r²SCAN+rVV10 gives orthorhombic La2Si2I [#74] a resistivity times mean free path along worst axis of 180 ×10⁻¹⁶ Ω m². r2SCAN predicts that hexagonal YIrGe [#189] has a resistivity times mean free path along worst axis of 94.0 ×10⁻¹⁶ Ω m².